According to HSE06, the (100) surface of Mg2AgGaS4 (I-42m) (5.7 Å film) has a calculated smallest direct gap of 2.824 eV.
At the optB88-vdW level, S2Se2SnTi(1 1 0) surface (Imm2) (thickness t = 10.2 Å) shows a calculated smallest direct gap of 0.472 eV.